CoSi2 (Fm-3m), H trapped at a vacancy of Co by DFT (r2SCAN) (remark: not checked against measurements) => log₁₀(N_vac/N_host) for a trapped H fraction of 0.5 at T = 100 °C -6.8, log₁₀(N_vac/N_host) for a trapped H fraction of 0.5 at T = 400 °C -4.1, log₁₀(N_vac/N_host) for a trapped H fraction of 0.5 at T = 800 °C -2.8